DFT results

Th2COTe in P3m1, (01-12) surface by r2SCAN+rVV10 -> surface energy per unit area 1.09 J/m²
CsAg2Fe3F12 in P1 by r2SCAN, by a search for non-collinear orders -> total magnetic moment allowing for noncollinear order 0.57 μB per formula unit